Computed values

Task: estimate the r2SCAN meta-GGA result for a Ga atom (bonded to 4 O; 3.64 Å from the defect) at an O vacancy holding one H (charge -1; as H on metal; the missing O was bonded to 2 In and 1 Zn; nearest metals In at 2.1 Å, In at 2.1 Å, Zn at 2.2 Å, Zn at 2.7 Å and Zn at 3.6 Å) in low-density a-InGaZnO4 model with ρ = 4.75 g·cm⁻³ (remark: not checked against measurements; a learned potential made the glass; metals trap two of the electrons, and in HSE06 such forms are almost never as stable as charge +1; without the cell's charged background, about 0.2 eV higher per unit of positive charge; with the core hole its sign may differ).
Answer: initial-state Ga 1s core-level shift (CLS) from the mean Ga binding energy in the defect-free film -0.07 eV and Ga 1s binding energy shift in the initial-state approximation, relative to the same atom without the defect 0.04 eV